compound, space group, case, theory, remark, result
"amorphous Si₂N₂O functionalized with NH₂ at 1.7/nm², OH at 3.4/nm² and NH at 3.4/nm²", -, "reaction N-H* + BCl3 → N-BCl2* + HCl, slab cell with a surface area of 1.18 nm²", r²SCAN+rVV10, its edge-sharing tetrahedra may be unusually reactive; one patch of a glass that a learned potential made; the slab has a lower form, "length of the B-N bond created by the reaction, measured in the product 1.39 Å"
"gaseous tris(N,N'-diisopropylformamidinato)yttrium (Y(iPr-fmd)3)", -, "C atom (bonded to 3 H and C; one of 12 alike), isolated molecule", r²SCAN+rVV10, -, interatomic distance between bonded C and H atoms 1.09 Å; d(C–C) 1.53 Å
AlMe3 adsorbed on bare anatase TiO2(101), -, molecularly adsorbed at 0.86 per nm², RPA@PBEsol//r²SCAN+rVV10, "not checked against measurements; counts from the monomer, though the vapour can be largely dimers", "E_slab+ads − E_slab − E_ads,free -1.34 eV"
corundum-type gallia, -, Pb substitutional on Ga, hybrid DFT (HSE06), -, "d_min(Pb–O), q = +1 2.04 Å; off-center distance of the Pb dopant, charge state +1 0.08 Å; d_min(Pb–O), q = -1 2.23 Å; off-center distance of the Pb dopant, charge state -1 0.41 Å"
first transition state in the aqueous cleavage of the Si-N bond of Si(NH2)F2-NH2 (a cluster model of silicon nitride) by F⁻, -, "3 further explicit waters, etchant at 1 mol/L, associative path; at this point: Si-O forms", B3LYP-D4/C-PCM, -, Si-N bond distance (bond to the leaving group) 1.680 Å; abs(ν_imag) 115 cm-1; d(Si–O) of the forming bond 2.889 Å; forming bond–leaving group bond angle 78 degrees
clean W(110), -, "reaction MoO2Cl2 → MoO2Cl* + Cl* at a full inhibitor layer of butanal (bound by butanal → C4H7O* + ½ H2; 4.0 per nm²), supercell area 1.48 nm², p_gas = 10 Pa", transition-state theory on optB88-vdW//r²SCAN+rVV10, "not checked against measurements; the product can fall back, so it assumes a further step that takes 1 s; with estimated vibrations", "log10 of the net turnover frequency in s⁻¹ at 250 °C, neglecting competing reactions -4.9; log10 of the net turnover frequency in s⁻¹ at 400 °C, neglecting competing reactions -7.0; log10 of the net turnover frequency in s⁻¹ at 550 °C, neglecting competing reactions -8.2"
gas-phase dissociative electron attachment e⁻ + Rh(iPr-amd)(CO) → Rh(CO) + iPr-amd⁻, -, "iPr-amd: N,N'-diisopropylacetamidinato", PBE0-D3(BJ)//ωB97X-D3(BJ), not checked against measurements, thermochemical threshold Eth(0 K) 1.44 eV
"non-polar orthorhombic (Pbcn) HfO2 with Ce on 6.25% of the cation sites, with the dopants filling adjacent cation planes in turn, normal to the polar phase's c axis", -, "stress-free, Hf30Ce2O64 cell", r²SCAN+rVV10, -, "pseudocubic lattice parameter, shortest axis 4.947 Å; median of the three pseudocubic lattice parameters 5.216 Å; longest edge of the pseudocubic cell 5.698 Å"
F on O's site in amorphous In-Ga-Zn oxide (In:Ga:Zn = 1:1:4), -, "charge +1, as a fluoride ion, with F bonded to Ga at 2.01 Å, Ga at 2.02 Å, Zn at 2.11 Å", DFT (r2SCAN), a learned potential made the glass, largest harmonic vibrational wavenumber with only the defect atoms free to move 348 cm-1; atoms-in-molecules (AIM) charge on that fluorine atom -0.80 e
"atomic N adsorbed on bare α-quartz SiO2(0001), closed by siloxane bridges", -, adsorbate density 0.70 nm^-2, RPBE-D3//r²SCAN+rVV10, "not checked against measurements; at best metastable, as a reacted form is lower in r2SCAN+rVV10", "E_slab+ads − E_slab − E_ads,free -0.08 eV; ΔE_ads relative to ½ N₂(g) 4.98 eV"
reaction C2H6* → 2 CH3* on Si-terminated hexagonal MoSi2(10-11), -, -, optB88-vdW//rev-vdW-DF2, not checked against measurements, ΔE_rxn (species adsorbed separately) -0.44 eV
Hf₂Si₂O₅N₂ in the amorphous state, -, "reaction Si-N + NH3 → Si-NH2 + H-N of one molecule with one Si-N bond, one representative 1.72 Å bond, attacked Si coordinated by 2 O and 2 N, leaving N by 3 Si at 109° and 128° to that bond", r²SCAN+rVV10, not checked against measurements; a learned potential made the glass; the search is unsure in glasses with a metal, pre-reactive complex energy relative to the separated reactants (free molecule and empty glass) 0.26 eV
the gas-phase ligand exchange TiI4 + SiH2Cl2 → TiClI3 + SiH2ClI, -, -, r²SCAN-D4//ωB97X-D3(BJ), not checked against measurements, ΔrH(298 K) 6.0 kJ/mol
gas-phase ion-pair formation e⁻ + Y(tBu)Cl2 → YCl2⁻ + tBu⁺ + e⁻, -, -, PBE0-D3(BJ)//ωB97X-D3(BJ), not checked against measurements, thermochemical threshold Eth(0 K) 7.78 eV
monoclinic (P21/c) ZrO2 with La on 6.25% of the cation sites and compensating vacancies on 1.56% of the O sites, -, "clamped to the polar phase's (001) plane at +2% biaxial strain, in its own lowest orientation, one quasi-random Zr30La2O63 cell", HSE06 on r²SCAN+rVV10 geometries, not checked against measurements, calculated E_gap (counting any defect levels) 4.98 eV
gas-phase reaction between MoO₂I₂ and atomic H yielding MoO₂I and HI by abstraction, -, -, r²SCAN-D4//ωB97X-D3(BJ), "the same calculation in ωB97M-V missed its lab check on activation energies; the saddle lies below the separated products; part of the path wasn't followed, so the barrier may be higher; a far lower saddle may exist", "transition-state enthalpy at 298 K (relative to the separated reactants, doublet path) -62.6 kJ/mol"
substitutional Zn at the Mo site 2.4 Å below the Si-terminated Mo₃Si(110) surface, -, -, rev-vdW-DF2, -, vertical offset of Zn above the highest atoms of the clean substrate -2.42 Å; Δr(Zn) relative to the lattice site 0.08 Å; nearest-neighbor Zn–Si distance 2.45 Å; nearest-neighbor Zn–Mo distance 2.54 Å; net charge on zinc (Bader partitioning) 0.05 e; Δr_max (host atoms) 0.16 Å
"SiCl2 adsorbed on hydroxylated monoclinic HfO2(-111), with 2.3 terminal OH and 2.3 bridging OH per nm²", -, "coverage 0.76 per nm², reacted: split into SiCl (on Hf and O) and Cl (on Hf), 1 Si-Cl bond opened", HSE06-D3//r²SCAN+rVV10, not checked against measurements; other products may be lower, "ΔE_ads, reactive, from the gas phase (exothermic < 0) -3.28 eV"
elemental silicon (Si), -, "C–vacancy pair, lowest-energy state along the hop path", DFT (PBEsol), a rival form or path lies close; the same calculation in r2SCAN missed its lab check, relaxation volume in charge state 0 -34.0 Å3
F⁻ production by DEA to gas-phase SnFBr with SnBr as the neutral fragment, -, -, PBE0-D3(BJ)//ωB97X-D3(BJ), not checked against measurements, thermochemical threshold Eth(0 K) 1.69 eV
entrance-channel complex of the gas-phase BBr₃ + HCOOH → BBr₂OCHO + HBr protolysis, -, singlet state, ωB97X-D3(BJ), -, entropy relative to the separated reactants at 298 K and 1 bar -164.7 J/(mol K); Hirshfeld partial charge summed over the first reactant's atoms -0.34 e
Mo((CH3)3CN)2(N(CH3)2)2 adsorbed on Mo(110) precovered with 3.4 N(CH3)2 per nm², -, lateral cell area: 1.75 nm², rev-vdW-DF2, "a rough estimate, and no saddle", "energy required to push the molecule through the adsorbed layer, relative to the gas 0.31 eV"
alpha-aluminium oxide, -, "Hf substitutional on Al, uncharged, spin magnetic moment 1 μB", DFT (PBEsol), the force constants are rough; sensitive to a small gap between the defect's levels, minimum principal value of the onsite force-constant tensor Φii of the hafnium atom 17.4 eV/Å²; intermediate principal value of the onsite force-constant tensor Φii of the hafnium atom 31.0 eV/Å²; Hf self-force constant along the stiffest principal axis 31.0 eV/Å²
indium gallium zinc oxide (InGaZnO₄), #10, "Ir substitutional on Ga, Ga and Zn ordered in rows, charge +1, spin 1/2, about Cs symmetry, nucleus: Zn with 4 O at 1.95 to 2.05 Å, 3.45 Å from the atom with the most spin, mean of 2 alike", r²SCAN on HSE06 geometries, the isotropic part lacks core polarization, a_iso(⁶⁷Zn) 9.29 MHz; Zn-67 anisotropic HFCC A_dip (A∥ = A_iso + 2A_dip) 1.21 MHz